Within DFT (r2SCAN), the Li interstitial in Nb3AlC [Cmcm, No. 63] is found to have an interstitial lithium binding energy of -3.24 eV, a voltage on addition of one Li atom of -3.24 V, a relaxation volume of one Li interstitial of 11.8 Å3 and a change in total cell magnetisation on addition of one lithium atom of 0.00 Bohr magnetons. Zn3In2F8 [C2/m, No. 12] was studied in hybrid DFT (HSE06), where its computed band gap equals 3.45 eV. LaRhGe [P4/nmm, No. 129] (NM calculation) was studied in r2SCAN+rVV10, where its calculated density equals 8.05 g cm⁻³, its cohesive energy per atom equals 5.63 eV atom⁻¹ and its electronic DOS g(EF) equals 0.561 per eV per atom. Within r2SCAN+U+rVV10, CdI2-type germanium diiodide is found to have a magnetic moment of 0.00 μB per atom. barium tetratitanate [Pmmn, No. 59] was studied in r2SCAN+rVV10, where its modulus of rigidity (G) equals 61 GPa and its E-modulus equals 163 GPa. Within DFT (r2SCAN), HfMnPt6 [P4/mmm] is found to have a calculated density of 18.75 g cm⁻³, an energy relative to competing phases of -5 meV per atom, a cohesive energy per atom of 6.30 eV atom⁻¹ and an electronic DOS g(EF) of 0.68 per eV per atom. CaLu2O4 [Pnma] was studied in a learned potential, on slabs that it relaxed and DFT didn't, where its Wulff-averaged surface energy from slabs optimized by a machine learning interatomic potential without DFT relaxation equals 1.45 J m⁻², its percentage area of the dominant form in the equilibrium habit, from slabs optimised with a machine-learned interatomic potential and not DFT equals 30 %, its flatness of the Wulff construction from slabs optimized with a machine-learned interatomic potential and not with DFT equals 1.08, its Wulff shape elongation (MLIP-relaxed slabs, no DFT relaxation) equals 1.152 and its sphericity Ψ of the Wulff construction from slabs optimized with a machine-learned interatomic potential and not with DFT equals 0.93. Within DFT (r2SCAN), La3Pd4P4 [Immm] is found to have a magnetic moment of 0.00 μB per atom. the Sc2Ge (102) surface [Pnma, No. 62] was studied in r2SCAN+rVV10, where its surface energy equals 1.59 J m⁻². Within DFT (r2SCAN), Y16CrSe15S16 [Cm, No. 8] (remark: the magnetic order is undecided) is found to have a maximum local magnetic moment of 3.12 Bohr magnetons, a Js of 0.04 T, an absolute spin polarisation at the Fermi level of 8 % and a magnetic energy difference ΔE = E_other − EFM (lowest-energy other order) of 0.0 meV per magnetic atom. Ba8SrAu4ReO16 [Pm, No. 6] was studied in DFT (r2SCAN) (remark: the magnetic order is undecided), where its maximum local magnetic moment equals 0.46 Bohr magnetons and its Js equals 0.02 T. Within DFT (r2SCAN), Au2O(SeO3)2 [Pba2, No. 32] is found to have a r2SCAN electronic dielectric constant of 5.09. Within DFT (r2SCAN), MnFe3Si4 [R3, No. 146] is found to have a formation energy per atom of -0.28 eV atom⁻¹. Within DFT (r2SCAN), the Cu2CdIn2Se5 (010) surface [Cm, No. 8] is found to have a surface energy of 0.45 J m⁻². Y16C7SbS8 [P-1, No. 2] was studied in hybrid DFT (HSE06), where its magnetic moment equals 0.00 μB per atom. The (0001) surface of Co3GaGe2 [P6/mmm] was studied in DFT (r2SCAN), where its surface energy equals 1.41 J m⁻².